When Ba2YCuO5 in Cmcm is calculated with r²SCAN, the ΔH_f is -2.5 eV/atom.
When AgMnO₃ in P-1 is calculated with r2SCAN+U, the ΔH_f is -1.1 eV/atom.
We ran r2SCAN+rVV10 on lithium difluorophosphate (LiPO₂F₂) in Cmcm and found that its ΔH_f is -2.7 eV/atom.
We ran r²SCAN on L12 NiPd₃ and found that its ΔH_f is 0.0 eV/atom.
When Ac₂O₂Te in I4/mmm is calculated with r²SCAN, the ΔH_f is -3.3 eV/atom.
We ran HSE06 on CaCO3 in P321 and found that its ΔH_f is -2.3 eV/atom. Experiment gives CaCO3 (phase not stated) a formation enthalpy of -1207.1 kJ/mol (298 K, polymorph not named, listed separately from calcite).
When Ca₃ReN₃ in P6₃/m is calculated with r²SCAN, the ΔH_f is -0.9 eV/atom.
We ran r²SCAN on SrYAu2Si2 in P-6m2 and found that its ΔH_f is -0.8 eV/atom.